{"compound": "Ag₂BaSeSnTe₃", "space_group": "#1", "method": "r²SCAN", "volume per atom [Å3/atom]": 33}
{"compound": "famatinite-type Ga₃InN₄", "system": "(100) facet, film 6.9 angstroms in thickness", "method": "HISS", "electron affinity (EA) [eV]": 4.6}
{"compound": "Cu₂LaO₂Te₂Y", "space_group": "#99", "system": "neutral lanthanum-site vacancy (V_La), pure-element reservoirs, 32-atom supercell", "method": "MACE-MPA-0+D3(BJ) (machine-learned potential)", "energy of formation [eV]": 7.5}
{"compound": "Al₃Ir₂PdZr₃", "system": "thin film exposing the (10-10) face, ~12 Å thick, indexed on the ordered crystal's axes", "method": "HSE06", "calculated band gap Eg [eV]": 0.0}
{"compound": "Zn2Al3", "space_group": "P-3m1", "system": "(11-20) surface, 9.8 Å film", "method": "LDA", "electronic DOS in a window of about ±0.2 eV centered on the Fermi energy [states/eV per atom]": 0.399}
{"compound": "ScMoC2", "space_group": "P63/mmc", "system": "(11-20) surface, 7.8 Å film", "method": "r2SCAN+rVV10", "E_vac − EF [eV]": 3.7}
{"compound": "ZrSnS4", "space_group": "P21", "system": "Sc substituting for Zr, 1 in 4", "method": "WC", "remark": "doubtful: it includes the strain energy of another functional's geometry", "substitutional energy [eV]": 0.5}
{"compound": "AuRbS₂Zn", "space_group": "#67", "system": "neutral zinc-on-gold antisite (Zn_Au), 30-atom supercell", "method": "r²SCAN", "mean outward relaxation of the nearest neighbours around the defect [Å]": 0.146, "greatest distance moved by any host atom [Å]": 0.259}
{"compound": "HfZn₈", "space_group": "#139", "system": "neutral interstitial hydrogen atom (Hᵢ), 27-atom supercell", "method": "r²SCAN", "greatest distance moved by any host atom [Å]": 0.279}
{"compound": "scheelite LaNbO₄", "system": "substitutional rhenium on the niobium site (Re_Nb), 1-in-8 replacement", "method": "r²SCAN", "remark": "doubtful", "largest local magnetic moment (spin contribution) [Bohr magnetons]": 0.930}
{"compound": "AgScYZn", "space_group": "#216", "system": "(110) facet, film 4.9 angstroms in thickness", "method": "r²SCAN", "γ_surf [J/m²]": 1.1}
{"compound": "Al₅CuRh₄", "space_group": "#123", "system": "(101) facet, film 11.6 angstroms in thickness", "method": "HISS", "electronic DOS in a window of about ±0.2 eV centered on the Fermi energy [states/eV per atom]": 0.238}